IrAl (CsCl prototype), Σ3 (112)[1-10] symmetric tilt grain boundary, Cl on Ir site, 1 solute atom per 0.88 nm²
functional: RPBE
remark: not checked against measurements
E_seg,min (from a substitutional site in bulk IrAl, negative if bound): -1.31 eV